* rutile GeO2 [P42/mnm], Cr on Ge's site, charge +1, spin 1/2, about D2h symmetry, nucleus: Ge with 6 O at 1.86 to 1.92 Å, 3.44 Å from the atom with the most spin, mean of 4 alike: DD-PBE0 on HSE06 geometries (remark: the isotropic part lacks core polarization) isotropic hyperfine coupling A$_{iso}$ of the ⁷³Ge nucleus -2.15 MHz, uniaxial part (A∥ − A$_{iso}$)/2 of the Ge-73 hyperfine tensor -0.13 MHz
* diamond-cubic Ge [Fd-3m], interstitial vanadium (V, which isn't a vacancy), at the measured lattice, charge +2, spin 3/2, about Td symmetry, nucleus: Ge with 4 Ge at 2.44 Å, 5.02 Å from the atom with the most spin, mean of 4 alike: DD-PBE0 on HSE06 geometries (remark: the isotropic part lacks core polarization) isotropic hyperfine coupling A$_{iso}$ of the ⁷³Ge nucleus -4.18 MHz, uniaxial part (A∥ − A$_{iso}$)/2 of the Ge-73 hyperfine tensor -0.25 MHz